At the HSE06 level, tin tantalum oxide (SnTa2O6) (C2/c) shows a calculated minimum direct band gap of 3.14 eV, a crystallographic density D_x of 8.18 g/cm3 and an E_hull (compound itself excluded from the hull) of -17 meV/atom.

According to r²SCAN, the Fe-Co-Al compound Fe2Co2Al (I4/mmm) has a crystallographic density D_x of 7.40 g/cm3, an E_hull (compound itself excluded from the hull) of 31 meV/atom, a cohesive energy per atom of 4.76 eV/atom and a density of states at the Fermi energy of 0.34 per eV per atom.

According to r²SCAN, erbium nickel aluminum germanide (Er3NiAl3Ge2) (P-62m) has a majority-minus-minority spin polarisation of the current of 0.00 %, a ħω_p (minimum over directions) of 2.85 eV, a maximum plasma frequency over all directions of 3.38 eV, a resistivity × mean free path (ρλ) of 23.1 10⁻¹⁶ Ω m², a ρ × λ (best axis) of 20.4 10⁻¹⁶ Ω m² and a resistivity times electron mean free path along the axis where the product is largest of 31.4 10⁻¹⁶ Ω m².

At the HSE06 level, tin tantalum niobium oxide (SnTaNbO6) (Cm) shows a calculated energy gap of 3.11 eV.